With DFT (r2SCAN), we obtain for VNaN2 (I-42d) a V quadrupolar coupling constant CQ (absolute value) of 0.088 MHz, a highest zero-field quadrupole resonance frequency of the V nuclei of 0.019 MHz, a principal component of the electric field gradient at the nitrogen site of -1.08 ×10²¹ V/m², an asymmetry parameter η of the N EFG tensor of 0.62, a N quadrupolar coupling constant CQ (absolute value) of 0.536 MHz and a highest zero-field quadrupole resonance frequency of the N nuclei of 0.485 MHz. Calculations on AuNb2Zr2 (I4/mmm) with DFT (r2SCAN) yield a Nb quadrupolar coupling constant CQ (absolute value) of 47.6 MHz and a highest zero-field quadrupole resonance frequency of the Nb nuclei of 7.94 MHz. With r2SCAN+rVV10, we obtain for PdMgCsCl6 (C2) a Mg quadrupolar coupling constant CQ (absolute value) of 2.47 MHz and a highest zero-field quadrupole resonance frequency of the Mg nuclei of 0.677 MHz. With r2SCAN+rVV10, we obtain for La2SbP (R-3m) a Sb quadrupolar coupling constant CQ (absolute value) of 2.68 MHz, a highest zero-field quadrupole resonance frequency of the Sb nuclei of 0.803 MHz, a principal component of the electric field gradient at the phosphorus site of -0.31 ×10²¹ V/m² and an asymmetry parameter η of the P EFG tensor of 0.00. Calculations on AlNi9Ti2 (P4/mmm) with DFT (r2SCAN) yield an Al quadrupolar coupling constant CQ (absolute value) of 0.143 MHz and a highest zero-field quadrupole resonance frequency of the Al nuclei of 0.043 MHz. Calculations on C13H18BrClO3 (P21) with r2SCAN+rVV10 yield a Cl quadrupolar coupling constant CQ (absolute value) of 65.1 MHz and a highest zero-field quadrupole resonance frequency of the Cl nuclei of 32.5 MHz. Calculations on RhMnCa2O6 (C2/m) with r2SCAN+U yield a Mn quadrupolar coupling constant CQ (absolute value) of 1.50 MHz, a highest zero-field quadrupole resonance frequency of the Mn nuclei of 0.443 MHz, a principal component of the electric field gradient at the rhodium site of 2.38 ×10²¹ V/m² and an asymmetry parameter η of the Rh EFG tensor of 0.84. Calculations on VNaF4 (P21/c) with r2SCAN+U yield a V quadrupolar coupling constant CQ (absolute value) of 11.4 MHz and a highest zero-field quadrupole resonance frequency of the V nuclei of 2.44 MHz. With DFT (r2SCAN), we obtain for CrMoNb2 (P4/mmm) a Cr quadrupolar coupling constant CQ (absolute value) of 3.67 MHz and a highest zero-field quadrupole resonance frequency of the Cr nuclei of 1.84 MHz. Calculations on Ga2Ru4MnCr (P4/mmm) with DFT (r2SCAN) yield a Mn quadrupolar coupling constant CQ (absolute value) of 2.10 MHz, a highest zero-field quadrupole resonance frequency of the Mn nuclei of 0.599 MHz, a principal component of the electric field gradient at the ruthenium site of 1.16 ×10²¹ V/m², an asymmetry parameter η of the Ru EFG tensor of 0.67, a Ru quadrupolar coupling constant CQ (absolute value) of 12.9 MHz and a highest zero-field quadrupole resonance frequency of the Ru nuclei of 3.61 MHz. Calculations on Sn4SbTe2S (P2/m) with r2SCAN+rVV10 yield a S quadrupolar coupling constant CQ (absolute value) of 2.23 MHz and a highest zero-field quadrupole resonance frequency of the S nuclei of 1.21 MHz. Calculations on thortveitite-type Sc2Ge2O7 (C2/m) with DFT (r2SCAN) yield a Ge quadrupolar coupling constant CQ (absolute value) of 25.3 MHz and a highest zero-field quadrupole resonance frequency of the Ge nuclei of 4.21 MHz.